Computed values

Crystal & System & Functional & Remark & Result \\
\hline
the aqueous equilibrium [BiCl(H2O)7]²⁺ ⇌ [BiCl(OH)(H2O)4]⁺ + 2 H2O + H⁺ & - & PBE0-D3(BJ)/SMD//B3LYP-D4 with no outer waters and a literature proton hydration energy & the same calculation in ωB97M-V/SMD missed its lab check; the method's mean absolute error on like measurements is 4.1 log units & pKa at 25 °C 0.8 \\
silanol-terminated SiO$_{2}$ (α-cristobalite, (101) face) with 4.9 single ≡Si–OH sites per nm² & O atom (in Cl3HMoO; bonded to H and Mo; accepting an H bond from O, donating an H bond to O) of the adsorbed product of the step O-MoCl4* + H2O → O-MoCl3(OH)* + HCl (earlier: MoCl5 binds at O-H and loses Cl as HCl), areal coverage of 0.61 per square nanometer & r2SCAN ΔSCF on r2SCAN+rVV10 geometries & its lab check passed, but had no case like this; the product may have lower forms & core-level O 1s binding energy (from the vacuum level of the adsorbate-free surface, calibrated to one measured line) 537.79 eV; core-level O 1s binding-energy shift (relative to the substrate's own line) -0.18 eV; initial-state part of the O 1s shift (relative to the substrate's own line) 0.88 eV; final-state (screening) part of the O 1s shift (relative to the substrate's own line) -1.06 eV \\
amorphous form of InGaZnO$_{4}$ & O atom (neighbours Ga at 1.84 Å (which has 4 O), Zn at 1.89 Å (4 O), Zn at 1.89 Å (4 O); 2.3 Å from the defect) at an O vacancy holding one H (charge -1; as H on metal; the missing O was bonded to 1 In, 1 Ga and 2 Zn; nearest metals Ga at 1.7 Å, Zn at 2.0 Å, Zn at 2.4 Å, In at 3.1 Å and Ga at 3.2 Å) & r2SCAN meta-GGA & not checked against measurements; a learned potential made the glass; it may ionize in a larger cell; metals trap two of the electrons, and in HSE06 such forms are almost never as stable as charge +1; without the cell's charged background, about 0.2 eV higher per unit of positive charge; with the core hole its sign may differ & initial-state O 1s binding-energy shift (relative to its element's mean in the defect-free film) -1.05 eV; initial-state O 1s binding-energy shift (relative to the same atom without the defect) -0.88 eV \\
(0001) surface of β-Si$_{3}$N$_{4}$ with OH and NH coverages of 6.0 and 6.0 nm⁻² & surface O atom (bonded to Si, and to Hf of the adsorbate; level with the adsorbate-free surface's top heavy atom) beside the adsorbed product of the step O-H* + HfCl4 → O-HfCl3* + HCl, areal coverage of 0.67 per square nanometer & PBEsol ΔSCF on r2SCAN+rVV10 geometries & its lab check passed, but had no case like this; the surface is metastable, as it has a lower form; the product may have lower forms & core-level O 1s binding energy (from the vacuum level of the adsorbate-free surface, calibrated to one measured line) 537.43 eV \\
surface-hydroxylated m-HfO$_{2}$(-111) (2.3 OH_t and 2.3 OH_br per nm²) & intact adsorbed acetone, areal coverage of 0.76 per square nanometer & r2SCAN on r2SCAN+rVV10 geometries & a bond of the surface opens & shift of the vacuum level by the adsorbate (relative to the adsorbate-free surface) -0.50 eV \\
bare Ru(0001) slab & reaction HfCl4 → HfCl3* + Cl* at a full inhibitor layer of 3-hexyne (bound by hexyne → C6H9* + ½ H2; 3.2 per nm²), less one molecule per cell,, 1.57 nm² surface unit cell, gas-phase pressure of 10 Pa & transition-state theory on rev-vdW-DF2//r2SCAN+rVV10 & not checked against measurements; from a constrained structure, not a true saddle; the product can fall back, so it assumes a further step that takes 1 s; the top may be a constrained point on the way into the layer; with estimated vibrations & log10 of the net rate per site in s⁻¹, ignoring competing reactions (150 °C) -2.1; log10 of the net rate per site in s⁻¹, ignoring competing reactions (250 °C) -4.2; log10 of the net rate per site in s⁻¹, ignoring competing reactions (350 °C) -5.6 \\
interstitial C at the asymmetric 33.6° grain boundary (-2 -13 5)/(-3 -3 2) (Σ33) in bcc Mo & site ranked 32 of 76 from the most stable by a learned potential, 0.72 solute atoms per nm² & r2SCAN + Landauer transport & this method missed its lab check on pure metals' clean boundaries & specific resistance added to the clean boundary's 0.037 fΩ m²; specific resistance 0.875 fΩ m²; mean electron reflection probability (incident from the (-2 -13 5) grain) 51.9 %; mean electron reflection probability (incident from the (-3 -3 2) grain) 51.2 %; Landauer conductance per area 0.5888 ×10¹⁵ S/m² \\
CO adsorbed on bare α-Al2O3(0001) & coverage 0.73 per nm², intact & r2SCAN+rVV10 & - & adsorption energy (negative if bound) -0.75 eV \\
gas-phase EI fragmentation FeOCl + e⁻ → [FeO]⁺ + Cl + 2e⁻ & - & B2GP-PLYP-D3(BJ)//ωB97X-D3(BJ) & not checked against measurements; a ground state's spin is unsure & thermochemical threshold energy at 0 K 12.55 eV \\
H–Si(111) (one Si–H bond per surface Si) & band of the Si-Si stretch of Si bonded to three C and Si (mixed with the motion of the slab's own bonds; one mode per cell) at the reacting site after the step Si-H* + SiMe3(NMe2) → Si-SiMe3* + HNMe2, cell area 1.2 nm² & DFT (PBEsol) & not checked against measurements; the product may have lower forms; less sure, as it couples to atoms that were held & infrared intensity (per cell, field normal to the surface) 0.4 km/mol \\